Computed values

amorphous GaZnO_x (Ga/Zn = 2/1), Ga atom (neighbours O at 1.88, 1.90, 1.97 and 2.01 Å; H at 1.65 Å; nearest metal Ga at 2.94 Å; 1.65 Å from the defect) at an O vacancy holding one H (charge +1; as H on metal; the missing O was bonded to 2 Ga and 1 Zn; nearest metals Zn at 1.7 Å, Ga at 1.8 Å, Ga at 3.1 Å, Ga at 3.3 Å and Ga at 3.3 Å) by r²SCAN ΔSCF (remark: not checked against measurements; a learned potential made the glass; without the cell's charged background, about 0.2 eV higher per unit of positive charge) → Ga 2p chemical shift in binding energy, referenced to the average of all Ga sites in the defect-free film 0.05 eV
amorphous Ga2O3, Ga atom (neighbours O at 1.90, 1.90, 1.93, 2.01 and 2.03 Å; nearest metal Ga at 2.86 Å; 3.57 Å from the defect) at an O vacancy (charge +2; the missing O was bonded to 3 Ga; nearest metals Ga at 1.4 Å, Ga at 2.0 Å, Ga at 2.3 Å, Ga at 2.7 Å and Ga at 3.3 Å) by r²SCAN ΔSCF (remark: not checked against measurements; a learned potential made the glass; without the cell's charged background, about 0.2 eV higher per unit of positive charge) → Ga 2p chemical shift in binding energy, referenced to the average of all Ga sites in the defect-free film -0.07 eV